Crystal, Symmetry, System, Method, Remark, Isotropic ¹¹⁵In hyperfine coupling a [MHz], Axial ¹¹⁵In hyperfine coupling b (A∥ = a + 2b) [MHz]
c-In2O3, -, "N_O-N_O pair, charge +1, spin 1/2, about C2 symmetry, nucleus: In with 4 O at 2.12 to 2.16 Å and 2 N at 2.22 Å, 2.22 Å from the atom with the most spin", PBEsol on HSE06 geometries, the isotropic part lacks core polarization, -234, 22.7
InGaZnO4, P2/m, "Pt on Ga's site, Ga and Zn ordered in rows, charge +2, spin 1/2, about C1 symmetry, nucleus: In with 6 O at 2.13 to 2.25 Å, 3.68 Å from the atom with the most spin", r²SCAN on HSE06 geometries, the isotropic part lacks core polarization, -5.10, 0.32